Calculated properties

| compound | space group | case | method | mean NN distance [angstrom] | distance between the top and bottom atomic planes of the slab [angstrom] | shortest interatomic distance [angstrom] |
|---|---|---|---|---|---|---|
| RhO$_2$ (rhodium(IV) oxide) | P4$_2$/mnm | (1 0 0) slab, 11.2 Å slab | PBEsol | 1.938 | 10.79 | 1.923 |
| B-tantalum(V) oxide(0 0 1) slab | - | 8.1 Å slab | r²SCAN | 1.845 | 9.151 | 1.737 |